| formula | space group | case | functional | remark | result |
|---|---|---|---|---|---|
| Nb2O5 | C2/m | - | DFT (r2SCAN) | doubtful | c lattice constant 5.486 Å |
| Al3Pd2Y | P6/mmm | (10-10) biaxial strain, ε = -1.5% | DFT (r2SCAN) | - | c lattice constant 4.141 Å; density ρ 6.186 g/cm^3; mean nearest-neighbour distance 2.663 Å; shortest Al–X distance (X in the first shell) 2.578 Å; distance from Al to its farthest first-shell neighbor 2.694 Å; strain perpendicular to the (10-10) plane 1.171 % |
| CdAgNaGeSe4 | I-4 | +1% uniaxial deformation along [100] | hybrid DFT (HSE06) | - | c lattice constant 10.68 Å; density ρ 4.720 g/cm^3; mean nearest-neighbour distance 2.509 Å; shortest Cd–X distance (X in the first shell) 2.665 Å; distance from Cd to its farthest first-shell neighbor 2.668 Å; mean transverse normal strain -0.436 % |
| ordered AuGe0.5Si0.5S2 | Fmm2 | - | DFT (r2SCAN) | doubtful: two programs disagree under PBEsol | c lattice constant 10.91 Å |